DFT results

## monoclinic (NH4)2S5 (P21/c)
HSE06 results
computed least direct gap: 3.17 eV
computed band gap with spin-orbit coupling: 3.16 eV